Simulation summary

## gas-phase dissociative electron attachment e⁻ + GeHEt → GeEt⁻ + H
B2GP-PLYP-D3(BJ)//ωB97X-D3(BJ) results
remark: not checked against measurements
thermodynamic threshold energy at 0 K: 2.03 eV